Computed values

Crystal & Symmetry & System & Theory & Remark & Result \\
\hline
reaction Rh(CH2CHCHCH2)Cp(g) + 9 O2(g) → Rh(s) + 9 CO2(g) + 11/2 H2(g) & - & - & ωB97M(2) with measured sublimation enthalpies & the same calculation in ωB97M-V missed its lab check & change in enthalpy on reaction, ΔH, at 298 K -38.41 eV \\
gas-phase reaction NbCl4(hmds) → NbCl4 + hmds & - & hmds: bis(trimethylsilyl)amido & a collision-limit estimate on ωB97M(2)//PBE0-D3(BJ) & not checked against measurements & maximum possible log10 k∞ at 200 °C, k∞ in s⁻¹ -13.4; maximum possible log10 k∞ at 300 °C, k∞ in s⁻¹ -7.3; maximum possible log10 k∞ at 400 °C, k∞ in s⁻¹ -3.0 \\
bare (0001) face of ruthenium & - & reaction HfCl4 → HfCl3* + Cl* at a full inhibitor layer of iodoethane (bound by EtI → C2H4* + I* + ½ H2; 2.5 per nm²), surface cell area 1.57 nm² & optB88-vdW//r²SCAN+rVV10 & not checked against measurements; an unconfirmed saddle; the inhibitors move aside, over an unknown barrier & ΔE‡ relative to the separated reactants 0.42 eV; activation barrier relative to the adsorbed state 0.84 eV; shift of the transition-state energy by the inhibitor, inhibited less uninhibited surface, each at its best site 2.66 eV \\
reaction Ti(CH3CH(CH3)OH)(CH3CH(CH3)O)3(NH2)* → Ti(CH3CH(CH3)O)3(NH2)* + CH3CH(CH3)OH* on N/Ti-terminated TiN(100) & - & - & rev-vdW-DF2 & this method puts whole depositions too far uphill & reaction energy with each species adsorbed separately -0.28 eV \\
the gas-phase ion-pair formation e⁻ + GaCl(NH2) → GaCl⁺ + NH2⁻ + e⁻ & - & - & CCSD(T)//ωB97X-D3(BJ) & not checked against measurements & 0 K thermochemical limit for the reaction 10.58 eV \\
Ni_Ta in Ta(110) (site depth 4.6 Å) & - & - & rev-vdW-DF2 & this method missed its lab check on pure metals & substitution energy relative to bulk Ta and ferromagnetic bulk Ni -0.04 eV \\
gas-phase reaction Ir(mmp)3 → Ir(mmp)2 + mmp & - & mmp: 1-methoxy-2-methyl-2-propoxo & r²SCAN-D4//PBE0-D3(BJ) & not checked against measurements & bond strength as the dissociation enthalpy at T = 298 K 205.6 kJ/mol \\
amorphous indium gallium zinc oxide with an atomic ratio of In:Ga:Zn = 3:1:1 & - & O atom (neighbours Ga at 1.82 Å (which has 5 O), Zn at 1.93 Å (4 O), In at 2.11 Å (5 O); 2.78 Å from the defect) at an O vacancy (charge +2; the missing O was bonded to 2 In and 1 Zn; nearest metals In at 2.6 Å, In at 2.6 Å, Zn at 2.9 Å, Ga at 3.1 Å and In at 3.5 Å), smeared by 1 eV, energy axis anchored to the peak position measured for ZnO & r²SCAN with a full core hole & such values missed their lab check; a learned potential made the glass; includes a lasting rearrangement of the glass & O K-edge absorption threshold (taken at a cross-section of 0.25 Mb) 531.47 eV; intensity-weighted mean energy of the O K-edge absorption (528–548 eV) 538.86 eV; location of the 1st of 3 maxima in the O K-edge absorption cross-section 534.2 eV; O K-edge absorption peak energy (2nd of 3 peaks) 537.1 eV; O K-edge XANES peak position (peak 3 of 3) 543.9 eV \\
α-NbO₂ & - & O-site H (H_O), Wyckoff position 16f, coordinated by 3 Nb at 2.04 Å on average & HSE06 & may be too shallow; a charge may not be stable; this method missed its lab check on levels & zero-phonon energy for hole capture at a centre of charge 0 1.13 eV; relaxation energy for hole capture in charge state 0 0.56 eV; average vibrational quantum for hole capture by a center of charge 0 69 meV; lower-bound estimate of the Huang–Rhys parameter S for hole trapping in charge state 0 8.1; classical hole capture barrier (q = 0) 0.14 eV; peak emission energy Eem for hole capture at charge 0 (if radiative) 0.57 eV \\
α-quartz SiO₂ & No. 154 & Sn–C defect pair (Sn_Si–C_Si), charge +1, spin 1/2, about C1 symmetry, nucleus: Sn with 4 O at 1.88 to 1.99 Å, part of the defect, 3.41 Å from the atom with the most spin & r²SCAN on HSE06 geometries & the isotropic part lacks core polarization & Fermi contact term of the ¹¹⁹Sn hyperfine interaction -2.41 MHz; ¹¹⁹Sn dipolar hyperfine coupling T (A∥ = a_iso + 2T) -0.66 MHz \\
dissociation of adsorbed MoCl₄ into MoCl₃* and Cl* on Si-terminated Mo₃Si(110) & - & - & optB88-vdW//rev-vdW-DF2 & the same calculation in rev-vdW-DF2 missed its lab check; it probably has a faster way to split & activation energy from the adsorbed reactant 0.17 eV; transition-state energy relative to the gas-phase reactant -3.04 eV \\
initially bare Al(110), after adsorbing 13.3 Cl per nm² & - & 0.90 nm² cell & rev-vdW-DF2//r²SCAN+rVV10 & a rebuilt layer, which a real surface needn't reach; r2SCAN+rVV10 missed its lab check on level shifts & work function Φ 5.67 eV; ΔΦ relative to the unmodified surface 1.41 eV \\
bilayer of MoSSe (S-Mo-Se from the bottom) on MoSSe (Se-Mo-S from the bottom) in AbA CbC stacking & - & stacking listed bottom to top, anions in uppercase & LDA & not checked against measurements & VBM relative to the vacuum level above -4.752 eV; conduction band minimum relative to the top vacuum level -3.943 eV \\
gas-phase dissociation ZnH(OtBu) → ZnH + OtBu & - & - & B2GP-PLYP-D3(BJ)//ωB97X-D3(BJ) & not checked against measurements & BDE at 0 K 3.91 eV \\
clean Si(001)-(2×1) apart from the reaction site & - & reaction Ga(CH3)2* → GaCH3* + CH3* (decomposition of an adsorbed fragment; the group's CH3 moves to a surface Si atom that is three or more bonds from its site, and its Ga atom bonds to a surface Si atom that is two bonds from its site) at the two atoms of one dimer (Si-Ga(CH3)2 and Si-CH3), 2.36 nm² supercell & r²SCAN+rVV10 & a state with two lone dangling bonds may have a lower, spin-polarized form & C-Si bond length of the newly formed bond in the product 1.88 Å; Ga-Si bond length of the newly formed bond in the product 2.47 Å \\
reaction Al(iPr-amd)I* → Al(iPr-amd)* + I* on Al/Ni-terminated NiAl(110) & - & iPr-amd: N,N'-diisopropylacetamidinate & harmonic transition-state theory on rev-vdW-DF2 & this method missed its lab check on barriers; a bond is so stretched that an adsorbate may be little more than its pieces & log10(k1/s⁻¹), forward step, T = 200 °C 10.5; log10(k1/s⁻¹), forward step, T = 300 °C 10.8; log10(k1/s⁻¹), forward step, T = 400 °C 11.0 \\
P21/c-phase ZrO₂ with 6.25% of cation sites Y, 3.12% of cation sites Ge and 1.56% of O sites vacant to compensate charge & - & cell and ions relaxed to zero stress, single Zr₂₉Y₂GeO₆₃ SQS cell & r2SCAN & not checked against measurements & ΔE relative to the polar Pca2_1 phase -36.5 meV per formula unit \\
the gas-phase dissociative electron attachment e⁻ + AlH(iBu) → AlH + iBu⁻ & - & - & B2GP-PLYP-D3(BJ)//ωB97X-D3(BJ) & not checked against measurements & 0 K thermochemical limit for the reaction 1.81 eV \\
RuAl(110)/O/RuAl(110) sandwich (CsCl-type RuAl, 3.2 O atoms per nm²) & - & stack given from the bottom upwards, close-packed rows aligned & LAK + Landauer transport & the same calculation in r2SCAN missed its lab check on sharp joins of pure metals; an idealized interface & resistance-area product 0.614 fΩ m²; mean electron reflectivity 45.4 %; ballistic Landauer conductance per unit area 0.7398 ×10¹⁵ S/m² \\
TiSi₂ & No. 70 & C54 structure, axes b < a < c, in biaxial tension in (001), equal strains in the plane, free along its normal & RPBE & not checked against measurements & ideal biaxial strength (first maximum of the true stress) 19.2 GPa; in-plane equibiaxial strain ΔL/L0 at the stress peak 18 % \\
Mg at the coincidence-site interface formed by joining Mo(110) to Ru(0001) & - & solute coverage 1 atom per 1.05 nm², 15:16 coincidence cell, 24.7° rotation, Ru strained 3% and 0.9% & r2SCAN & not checked against measurements; an idealized interface, with no sites tried inside the Ru & ΔE_seg^s, bulk Mo substitutional site → Mo fracture surface (negative if segregation is favored) -1.30 eV \\
gas-phase dissociative electron attachment e⁻ + Al(iPr)Cl2 → AlCl2⁻ + iPr & - & - & CCSD(T)//ωB97X-D3(BJ) & not checked against measurements & 0 K thermochemical limit for the reaction 0.82 eV \\
amorphous indium gallium zinc oxide with an atomic ratio of In:Ga:Zn = 1:2:1 & - & Ga atom (neighbours O at 1.83, 1.85, 1.87 and 1.87 Å; nearest metal Zn at 2.87 Å; 2.39 Å from the defect) at interstitial H (charge +1; as a hydroxyl; nearest metals Ga at 2.4 Å, Zn at 2.7 Å, In at 2.7 Å, Ga at 2.8 Å and In at 3.0 Å) & HSE06 on r²SCAN geometries & such values missed their lab check; a learned potential made the glass & C_Q (e²qQ/h) of ⁷¹Ga 23.3 MHz; quadrupolar asymmetry 0.69 \\
amorphous InGaZnO4 & - & reaction In-O + H2O → In-OH + H-O of one molecule with one In-O bond, at one 2.19 Å bond picked as typical, with the attacked In bonded to 6 O, and the leaving O to 4 In at angles of 108°, 112° and 139° to the bond & rev-vdW-DF2 on r²SCAN+rVV10 geometries & barely checked against measurements; a learned potential made the glass; probably about 0.2 eV too low, to judge by coupled cluster on molecules; the search is unsure in glasses with a metal; the attacked bond doesn't fully break & E(TS) − E(free molecule) − E(empty glass) 1.51 eV \\
H-free a-SiO_xC_y with 9 at.% C (cell composition Si₄₂C₁₀O₆₄) & - & one H2O molecule & PBE0-D3(BJ) on r²SCAN+rVV10 geometries & not checked against measurements; the glass is a bond-switching model; for the intact gas, which may also react with the glass & binding energy at the deepest site in the host (free gas as zero, negative if bound, median across 5 cells) -0.73 eV \\
gas-phase ion-pair formation e⁻ + Rh(hfac)(cod) → Rh(cod)⁺ + hfac⁻ + e⁻ & - & cod: 1,5-cyclooctadiene, hfac: hexafluoroacetylacetonato & PBE0-D3(BJ)//ωB97X-D3(BJ) & not checked against measurements & 0 K thermochemical limit for the reaction 6.58 eV \\
amorphous indium gallium zinc oxide with an atomic ratio of In:Ga:Zn = 4:2:3 & - & O atom (bonded to 1 In, 1 Ga and 2 Zn at 1.84 to 2.27 Å), quenched structure 5, no defects & r²SCAN with semicore states & such values missed their lab check; a learned potential made the glass & oxygen-17 quadrupolar coupling C_Q -4.52 MHz \\
clean NiSi(010) (Pnma setting, b the shortest axis) & - & F atom (bonded to Si of the surface) of reacted SiF4 (split into F3Si (on Si) and F (on Si)), areal coverage of 0.89 per square nanometer & RPBE ΔSCF on r²SCAN+rVV10 geometries & its lab check passed, but had no case like this; the thin slab distorts; the surface is metastable, as it has a lower form; other products may be lower & F 1s BE (vs. EF, one-point calibration to experiment) 685.00 eV \\
CH₃C(CH₃)NC(CH₃)N on the (111) surface of copper & - & - & rev-vdW-DF2 & this method missed its lab check & formation energy w.r.t. CH₄(g) + NH₃(g) + H₂(g) 5.17 eV \\
an SnS-type monolayer of GeSe & - & at +4% strain along the zigzag axis with the other axis held, relaxed from a polar start & LDA & not checked against measurements; another form is lower than the polar one & lattice constant along the armchair (AC) axis 4.026 Å; a_zigzag 4.069 Å; out-of-plane distance Δz between the two surface atomic planes 2.59 Å; polar shift of the metal sublattice along the armchair direction 0.262 Å; in-plane P_2D 268 pC/m; cation effective charge over the full polar displacement 5.2 e \\
hydroxyl-covered β-Ga₂O₃(010) (5.8 bridging and 5.8 terminal OH/nm²) after OH-to-Br ligand exchange at 0.7 sites/nm² & - & 1.37 nm² supercell & r²SCAN+rVV10 & - & average Bader charge on added Br atoms coordinated to 1 Ga -0.59 e; average Br–Ga distance for added Br with 1 bonded Ga neighbours 2.394 Å \\
e + InHF → H + InF+ + 2e (dissociative ionization, gas phase) & - & - & CCSD(T)//ωB97X-D3(BJ) & not checked against measurements & 0 K thermochemical limit for the reaction 10.71 eV \\